Q: What does LAK on r2SCAN geometries give for a Ga atom (bonded to 4 O; 3.72 Å from the defect) at an O vacancy (charge 0; the missing O was bonded to 1 Ga and 2 Zn; nearest metals Ga at 1.4 Å, Zn at 1.8 Å, Zn at 1.9 Å, Ga at 2.9 Å and Ga at 3.0 Å) in a-InGaZnO4 (cooling rate 3 K/ps) (remark: such values missed their lab check; a learned potential made the glass)?
A: The ⁷¹Ga C_Q is -10.2 MHz.